Computed values

[HSE] VTiCN [#160], neutral nitrogen-site vacancy (next to 3 Ti and 3 V), 32-atom supercell: density of states within about 0.4 eV of the Fermi level = 0.338 states/eV per atom
[r²SCAN] RbErO2(11-20) [#166], thickness t = 3.4 Å (remark: doubtful: the cell isn't fully relaxed): ionization potential = 4.00 eV
[r²SCAN] Ga2Si2O7 [C2/m]: mean electron mass = 0.40 electron masses
[MACE-MPA-0 (machine-learned potential)] ordered Ta0.25Nb0.75Ni3 [#71]: volume = 12.5 Å³ per atom
[r²SCAN-L] CaMgGa3(100) [#119], thickness t = 8.5 Å (remark: doubtful: it includes the strain energy of another functional's geometry): surface energy = 0.87 J/m²
[r²SCAN] Hf8Al4CN3 [#164], neutral hafnium-site vacancy (site 4 of 4), 48-atom supercell: density of states within about 0.4 eV of the Fermi level = 0.329 states/eV per atom
[MS1] Zr2PtPdAl2 [#187], neutral aluminum-on-zirconium antisite defect, supercell size: 36 atoms, reference: pure elements (remark: doubtful: it includes the strain energy of another functional's geometry): defect formation energy = 0.70 eV
[GGA-PBEsol] TaIrO4 [C2/m], neutral Ir-on-Ta antisite, 48-atom cell (remark: doubtful: the moment doesn't fit the electron count, so bands are partly filled on this k-mesh): net spin moment of the cell = 0.667 μB, largest spin moment on one atom = 0.192 μB
[r²SCAN+rVV10] Ni6AlTe2 [#8], neutral nickel-on-tellurium antisite defect (5-fold site), 36-atom supercell: density of states within about 0.4 eV of the Fermi level = 0.734 states/eV per atom, spin polarisation near the Fermi level = -4.92 %, net spin moment of the cell = 1.754 μB, largest spin moment on one atom = 1.165 μB
[OFR2] Mn2Ge [I4/mmm], Fe substituting for Mn (12-fold site), 25% Fe: density of states within about 0.4 eV of the Fermi level = 0.633 states/eV per atom, spin polarisation near the Fermi level = 1.18 %, net spin moment of the cell = 9.891 μB, largest spin moment on one atom = 2.933 μB
[HISS] silicon carbide, phosphorus at the silicon position in a sheet, 2.78% P doping: calculated widest gap near the Fermi level = 2.337 eV, calculated gap between filled and empty levels = 1.187 eV, net spin moment of the cell = 1 μB, largest spin moment on one atom = 0.176 μB
[r²SCAN+rVV10] Sr2TiPbO6 [#14], neutral lead-site vacancy, 40-atom supercell: net spin moment of the cell = 4 μB, largest spin moment on one atom = 0.784 μB
[HSE] ordered Na0.5Li0.5HS [#5], iodine at the sulfur position, 1 of 8 replaced (remark: doubtful): calculated widest gap near the Fermi level = 2.300 eV, net spin moment of the cell = 0.000 μB
[r²SCAN] Y6RhZn [#12], neutral zinc-site vacancy, supercell size: 32 atoms, reference: pure elements: defect formation energy = 0.84 eV
[HISS] ordered MoVS3.5Se0.5 [#156], neutral molybdenum-site vacancy (site 2 of 2), 36-atom supercell: net spin moment of the cell = 6 μB, largest spin moment on one atom = 1.212 μB
[rVV10] YSiTe3 [P-31m], Sb substituting for Te, 1 in 18 (remark: doubtful): net spin moment of the cell = 0.260 μB, largest spin moment on one atom = 0.049 μB